First-principles data

| Compound | Case | Method | Remark | Log10 of the forward rate constant in s⁻¹ (200 °C) | Log10 of the forward rate constant in s⁻¹ (300 °C) | Log10 of the forward rate constant in s⁻¹ (400 °C) | Log10 of the reaction probability per collision from the gas (300 °C, if the layer doesn't block it) |
|---|---|---|---|---|---|---|---|
| surface reaction Rh(CH<sub>2</sub>CHCH<sub>2</sub>)(CO)<sub>2</sub>_ads → Rh(CH<sub>2</sub>CHCH)(CO)<sub>2</sub>_ads + H_ads on Rh(211) with 7.5 × 10¹⁴ cm⁻² of preadsorbed O | A = 1.07 nm² | harmonic transition-state theory on optB88-vdW//rev-vdW-DF2 | the same calculation in rev-vdW-DF2 missed its lab check on clean surfaces' barriers; the layer rearranges into a higher form than its reference, and a lower one may exist; may be too fast, as any rise to the separated fragments isn't counted | 7.2 | 8.2 | 8.9 | 0.0 |